DFT results

compound  case  theory  remark  enthalpy minus the summed enthalpies of the isolated reactants, all at 298 K [kJ mol⁻¹]
the reactant complex of the gas-phase oxidative addition MoCl4 + H2O → MoH(OH)Cl4  triplet  r2SCAN-D4//ωB97X-D3(BJ)  not checked against measurements  -60.6
reactant complex of the gas-phase ligand exchange Ni(EtCp)2 + AlH3 → NiH(EtCp) + AlH2(EtCp)  triplet multiplicity  PBE0-D3(BJ)//ωB97X-D3(BJ)  not checked against measurements  -61.3
the reactant complex of the gas-phase insertion PtCl2(CO)2 + SiH2 → Pt(SiH2Cl)Cl(CO)2  singlet  ωB97M-V//ωB97X-D3(BJ)  not checked against measurements  -66.0
entrance-channel complex of the gas-phase ZrCl4 + N2H4 → Zr(NH2NH)Cl3 + HCl protolysis  multiplicity = 1  ωB97M-V//ωB97X-D3(BJ)  not checked against measurements  -110.9
complex formed between RhH(CO)4 and OH prior to the gas-phase abstraction yielding Rh(CO)4 and H2O  in the doublet electronic state  PBE0-D3(BJ)//ωB97X-D3(BJ)  not checked against measurements  -40.4
the reactant complex of the gas-phase addition MoO2I2 + CH3OH → Mo(OHCH2O)(OH)I2  singlet  PW6B95-D3(BJ)//ωB97X-D3(BJ)  not checked against measurements  -29.6
initial complex formed between Ru(C6H6) and SiH2Cl2 in the gas phase before the oxidative-addition step that yields Ru(SiH2Cl)(C6H6)Cl  triplet multiplicity  PBE0-D3(BJ)//ωB97X-D3(BJ) (ωB97X-V for some structures)  not checked against measurements  -10.0
reactant-side complex (WCl5 + HOSiH2OSiH2OH → W(OSiH2OSiH2OH)Cl4 + HCl, gas phase)  doublet; path: proton relay through the neighboring OH; second reactant: a molecular model of a pair of neighbouring silanols; surface modeled: silica  r2SCAN-D4//ωB97X-D3(BJ)  not checked against measurements; strong spin-orbit coupling is left out  -81.2
post-reaction complex of the ligand exchange RuF5 + AlH3 → RuHF4 + AlH2F in the gas phase  quartet state  PBE0-D3(BJ)//ωB97X-D3(BJ) (ωB97X-V for some structures)  not checked against measurements; a structure keeps a stray imaginary mode  -427.6
the reactant complex of the gas-phase ligand exchange RhCl(CO)2 + SiH(CH3)3 → RhH(CO)2 + SiCl(CH3)3  singlet  r2SCAN-D4//ωB97X-D3(BJ)  not checked against measurements  -97.0
the reactant complex of the gas-phase reaction Si(CH3)3(N(CH3)2) + Si(OH)(OSiH3)3 → Si(OH)(CH3)3 + Si(OSiH3)3(N(CH3)2)  singlet; second reactant: a molecular model of a lone silanol; surface modeled: silica  PW6B95-D3(BJ)//ωB97X-D3(BJ)  not checked against measurements  -49.7
intermediate of the gas-phase oxidative addition Ir(EtCp) + CH4 → IrH(EtCp)(CH3)  S = 1, with both the original and the newly formed bonds  PW6B95-D3(BJ)//ωB97X-D3(BJ)  not checked against measurements; strong spin-orbit coupling is left out  -71.4
reactant complex of the gas-phase ligand exchange Cu(iPr-amd) + SiH3N(CH3)2 → Cu(N(CH3)2) + SiH3N(C(CH3)(NCH(CH3)2))(CH(CH3)2)  singlet; iPr-amd: N,N'-diisopropylacetamidinate  r2SCAN-D4//ωB97X-D3(BJ)  not checked against measurements  -140.7
the product complex of the gas-phase ligand exchange Ga(CH3)3 + SiH2I2 → Ga(CH3)2I + SiH2ICH3  singlet  ωB97M-V//ωB97X-D3(BJ)  not checked against measurements  -120.3
intermediate of the gas-phase ligand exchange Ir(CH2CHCHCH2)Cp + AlH3 → IrH(CH2CHCHCH2) + AlH2Cp  spin multiplicity 1, containing both the breaking and the forming bonds  PW6B95-D3(BJ)//ωB97X-D3(BJ)  not checked against measurements  -85.0
product complex of the gas-phase protolysis Cu(Me-amd) + CH3OH → Cu(CH3O) + HMe-amd  singlet; HMe-amd: N,N'-dimethylacetamidine, Me-amd: N,N'-dimethylacetamidinate  ωB97M-V//ωB97X-D3(BJ)  not checked against measurements  -134.4
product adduct of the vapor-phase abstraction step Ti(CH3)Cl3 + H → Ti(CH3)Cl2 + HCl  in the doublet electronic state  PBE0-D3(BJ)//ωB97X-D3(BJ)  not checked against measurements  -57.5
product complex of the gas-phase reaction Si(CH3)3(OCH3) + Si(NH2)4 → Si(CH3)3(NHSi(NH2)3) + CH3OH  singlet; second reactant: a molecular model of an amino group; surface modeled: silicon nitride  PBE0-D3(BJ)//ωB97X-D3(BJ)  not checked against measurements  -0.7
reactant complex of the gas-phase reaction Hf(N(CH3)2)3Cp + SiH3OH → Hf(N(CH3)2)2(OSiH3)Cp + HN(CH3)2  singlet; second reactant: a molecular model of a lone silanol, in its smallest model; surface modeled: silica  PW6B95-D3(BJ)//ωB97X-D3(BJ)  not checked against measurements  -59.2
post-reaction complex of the ligand exchange Ga(CH3)3 + AlH(CH3)2 → GaH(CH3)2 + Al(CH3)3 in the gas phase  multiplicity = 1  PBE0-D3(BJ)//ωB97X-D3(BJ)  not checked against measurements  -106.9
product complex (PC) for the silylation InF3(g) + SiH4(g) → In(SiH3)F2(g) + HF(g)  multiplicity = 1  PW6B95-D3(BJ)//ωB97X-D3(BJ)  not checked against measurements  -81.9
reactant complex of the gas-phase reaction Mo(MeCp)(CO)2(NO) + SiH(NH2)3 → MoH(CO)2(NO) + Si(NH2)3(cyclo[C(CH3)CHCHCHCH])  singlet; second reactant: a molecular model of a hydride on nitride; surface modeled: silicon nitride  PW6B95-D3(BJ)//ωB97X-D3(BJ)  not checked against measurements  -22.2
the reactant complex of the gas-phase protolysis Co(acac)2 + N2H4 → Co(NH2NH)(acac) + Hacac  quartet; Hacac: acetylacetone (enol), acac: acetylacetonate  PW6B95-D3(BJ)//ωB97X-D3(BJ)  not checked against measurements  -41.3
the product complex of the gas-phase reaction Mo(N(CH3)2)4 + SiH3NHSiH3 → Mo(N(SiH3)2)(N(CH3)2)3 + HN(CH3)2  singlet; second reactant: a molecular model of an imide bridge; surface modeled: silicon nitride  PBE0-D3(BJ)//ωB97X-D3(BJ)  not checked against measurements  -23.1